At the ωB97X level, AgSnCl3 (No. 1) shows a computed bandgap energy of 8.15 eV. According to hybrid DFT (HSE06), NbP4 (No. 15) has a computed bandgap energy of 0.00 eV. At the DD-r2SCANH level, ScAgSeTe (R-3m) shows a computed bandgap energy of 1.66 eV. According to DFT-PBEsol, InPbI2Br (No. 8) (cell parameters taken from InSnI2Br) has a computed bandgap energy of 1.37 eV.